PBEsol on r²SCAN geometries gives substitutional Zr on the Ta site in amorphous Ta4N (averaged over sites) (remark: not checked against measurements; a learned potential made the glass) a substitution energy relative to bulk Zr and bulk Ta of 0.00 eV.

PBEsol on r²SCAN geometries gives substitutional Li on the W site in amorphous W36Si14N50 (averaged over sites) (remark: not checked against measurements; a learned potential made the glass; the glass settled further at some sites) a substitution energy relative to bulk Li and bulk W of -0.94 eV.

rev-vdW-DF2 predicts that Al/Sc-terminated Al3Sc(111) with one Al atom 4.9 Å below the surface replaced by Rh (remark: this method missed its lab check on pure metals) has an E_f(Rh_Al) with respect to solid Rh and Al of -0.87 eV.

rev-vdW-DF2 gives Rh in place of one W atom 3.1 Å below the W(100) surface (remark: this method missed its lab check on pure metals) an E_f(Rh_W) with respect to solid Rh and W of 0.95 eV and a segregation energy E_seg with respect to the same type of site at a depth of 4.6 Å (negative if this site is favoured) of 0.27 eV.

BEEF-vdW on rescaled rev-vdW-DF2 geometries predicts that I_Si defect 4.5 Å beneath the Mo/Si-terminated tetragonal MoSi2(110) surface (remark: the same calculation in rev-vdW-DF2 missed its lab check on pure metals) has a reaction energy for substituting I for Si, consuming HI(g) and yielding ½ H2(g) and Si(s) of 4.78 eV.

RPBE on rescaled rev-vdW-DF2 geometries predicts that Nb in place of one Rh atom in the top plane of the Rh(110) surface (remark: the same calculation in rev-vdW-DF2 missed its lab check on pure metals) has an E_f(Nb_Rh) with respect to solid Nb and Rh of -1.54 eV and a segregation energy E_seg with respect to the same type of site at a depth of 5.2 Å (negative if this site is favoured) of 0.34 eV.

PBEsol on r²SCAN geometries predicts that substitutional Nb on the W site in amorphous Ta40W35Si25 (averaged over sites) (remark: not checked against measurements; a learned potential made the glass; only 2 sites gave a value) has a substitution energy relative to bulk Nb and bulk W of -0.32 eV.

RPBE on rescaled rev-vdW-DF2 geometries gives Al/Ru-terminated RuAl(110) with one Al atom 2.1 Å below the surface replaced by Zn (remark: the same calculation in rev-vdW-DF2 missed its lab check on pure metals) an E_f(Zn_Al) with respect to solid Zn and Al of 1.66 eV and a segregation energy E_seg with respect to the same type of site at a depth of 4.2 Å (negative if this site is favoured) of 0.00 eV.